First-principles data

Calculations on the Ti-Ir-Ga compound TiIr2Ga (Fm-3m, cubic) with AM05 (remark: doubtful: the cell is unstable against strain in DFT) yield a C11 of 39.06 GPa, a C12 of 354.5 GPa and a C44 of 103.6 GPa. Calculations on bcc Ni with SevenNet-l3i5 (machine-learned potential) (remark: doubtful: the cell is unstable against strain in DFT) yield a C11 of 195.9 GPa, a C12 of 240.4 GPa and a C44 of 146.5 GPa. With PET-OMAD-S (machine-learned potential), we obtain for Zr2MoGa2 (P4/mbm) a C11 of 84.44 GPa, a C12 of 252.9 GPa, a C13 of 95.35 GPa, a C33 of 180.9 GPa and a C44 of 91.17 GPa. Calculations on V2O (vanadium oxide) (P-3m1, trigonal) with PBEsol (remark: doubtful: the cell is unstable against strain in DFT) yield a C11 of 328.5 GPa, a C12 of 218.3 GPa, a C13 of 176.4 GPa, a C33 of 464.4 GPa and a C44 of -279.1 GPa. Calculations on Hf2MoGa2 (P4/mbm) with PET-OMAD-S (machine-learned potential) yield a C11 of 158.6 GPa, a C12 of 189.9 GPa, a C13 of 112.0 GPa, a C33 of 174.7 GPa and a C44 of 97.92 GPa. Calculations on TiCoPtAl (P4222) with MACE-MPA-0 (machine-learned potential) yield a C11 of 157.7 GPa, a C12 of 213.8 GPa, a C13 of 166.5 GPa, a C33 of 206.7 GPa and a C44 of 69.65 GPa. With SevenNet-l3i5 (machine-learned potential), we obtain for RbYIn2Cl6 (rubidium yttrium indium chloride) (R3, rhombohedral) a C11 of 9.97 GPa, a C12 of 9.84 GPa, a C13 of 1.51 GPa, a C33 of 3.14 GPa and a C44 of 3.39 GPa. With PET-OMat-S (machine-learned potential), we obtain for the Pd-Co-Pt-Sn compound PdCo2PtSn2 (P3m1, trigonal) (in the unit cell of PdCo2PtGe2) a C11 of 410.0 GPa, a C12 of 257.9 GPa, a C13 of 210.4 GPa, a C33 of 216.2 GPa and a C44 of 68.92 GPa. With r²SCAN, we obtain for AuVF6 (gold vanadium fluoride) (R-3, rhombohedral) (remark: doubtful: the cell is unstable against strain in DFT) a C11 of 29.64 GPa, a C12 of 22.15 GPa, a C13 of 21.13 GPa, a C33 of 33.93 GPa and a C44 of -1.28 GPa. With PBEsol, we obtain for O6P2PdSr (R3, rhombohedral) (remark: doubtful: the cell is unstable against strain in DFT) a C11 of 36.35 GPa, a C12 of 36.82 GPa, a C13 of 1.89 GPa, a C33 of 14.53 GPa and a C44 of -9.97 GPa. With SevenNet-0 (machine-learned potential), we obtain for LaAl2Si2 (lanthanum aluminum silicide) (P-3m1, trigonal) a C11 of 94.75 GPa, a C12 of 50.48 GPa, a C13 of 63.41 GPa, a C33 of 102.7 GPa and a C44 of -2.81 GPa. With PET-OMat-S (machine-learned potential), we obtain for Ni2Pd4Co3In3 (P3m1) a C11 of 198.3 GPa, a C12 of 136.1 GPa, a C13 of 98.32 GPa, a C33 of 194.2 GPa and a C44 of 12.86 GPa. Calculations on ScAuTe2 (scandium gold telluride) (R-3m, rhombohedral) with r²SCAN (remark: doubtful: the cell is unstable against strain in DFT) yield a C11 of 93.25 GPa, a C12 of 48.64 GPa, a C13 of 52.34 GPa, a C33 of 87.23 GPa and a C44 of -42.62 GPa. Calculations on HfTiNbGa (P4mm) (on the lattice of HfTiNbSn) with PET-MAD-S 1.6 (machine-learned potential) yield a C11 of 87.97 GPa, a C12 of 91.01 GPa, a C13 of 74.46 GPa, a C33 of 122.8 GPa and a C44 of 45.03 GPa. With rVV10, we obtain for ScSiSe3 (P-31m) (on the lattice of ScSiTe3) a C11 of 55.39 GPa, a C12 of 7.30 GPa, a C13 of -4.08 GPa, a C33 of -0.84 GPa and a C44 of 3.32 GPa. With PBEsol, we obtain for AgCu2PSe4 (P-42m, tetragonal) a C11 of 15.48 GPa, a C12 of 20.19 GPa, a C13 of 16.12 GPa, a C33 of 45.33 GPa and a C44 of 6.62 GPa. With PET-OMAD-S (machine-learned potential), we obtain for InCu2Sb (P4/mmm) (remark: doubtful: the cell is unstable against strain in DFT) a C11 of 87.49 GPa, a C12 of 104.7 GPa, a C13 of 43.82 GPa, a C33 of 153.8 GPa and a C44 of -5.19 GPa. With PBEsol, we obtain for BaO (P63mc) a C11 of 72.81 GPa, a C12 of 76.00 GPa, a C13 of 23.91 GPa, a C33 of 58.42 GPa and a C44 of 19.62 GPa. With MACE-MPA-0 (machine-learned potential), we obtain for La4Sc2O (lanthanum scandium oxide) (I4/mmm, tetragonal) (remark: doubtful: the cell is unstable against strain in DFT) a C11 of 44.20 GPa, a C12 of 21.69 GPa, a C13 of 17.07 GPa, a C33 of 58.40 GPa and a C44 of -18.40 GPa. Calculations on W (Fm-3m) with PET-OMat-S (machine-learned potential) (remark: doubtful: the cell is unstable against strain in DFT) yield a C11 of 74.42 GPa, a C12 of 373.5 GPa and a C44 of -64.74 GPa. With PET-OMAD-S (machine-learned potential), we obtain for ClHTl2 (P4/mmm, tetragonal) a C11 of 34.72 GPa, a C12 of 34.43 GPa, a C13 of 9.93 GPa, a C33 of 59.46 GPa and a C44 of 0.61 GPa. With MACE-MPA-0+D3(BJ) (machine-learned potential), we obtain for CdHgZn4O6 (cadmium mercury zinc oxide) (P3m1, trigonal) a C11 of 143.5 GPa, a C12 of 90.21 GPa, a C13 of 91.04 GPa, a C33 of 206.8 GPa and a C44 of -0.79 GPa. With r²SCAN, we obtain for CuFe2Si (copper iron silicide) (Fm-3m, cubic) (remark: doubtful) a C11 of 53.05 GPa, a C12 of 207.2 GPa and a C44 of 21.52 GPa. With PET-OMat-S (machine-learned potential), we obtain for the Ni-Al compound Ni5Al (P4/mmm, tetragonal) (remark: doubtful: the cell is unstable against strain in DFT) a C11 of 163.3 GPa, a C12 of 215.6 GPa, a C13 of 165.0 GPa, a C33 of 248.4 GPa and a C44 of 124.7 GPa.